{"compound": "breakdown of Al(CH₃)₂Br already adsorbed on molybdenum (321) into Al(CH₃)Br* and CH₃*", "method": "r²SCAN+rVV10//rev-vdW-DF2", "remark": "the same calculation in rev-vdW-DF2 missed its lab check; the saddle is mainly another motion than the bond's breaking; further bonds break past the saddle", "activation barrier relative to the adsorbed reactant [eV]": 0.07, "Ea,app (from the gas-phase reactant) [eV]": -3.22}
{"compound": "breakdown of RuH(PF₃)₂ already adsorbed on ruthenium (0001) into RuH(PF₃)* and PF₃*", "method": "rev-vdW-DF2", "remark": "this method missed its lab check; a bond is so stretched that an adsorbate may be little more than its pieces; a ligand is bound by another atom than usual", "activation barrier relative to the adsorbed reactant [eV]": 0.01}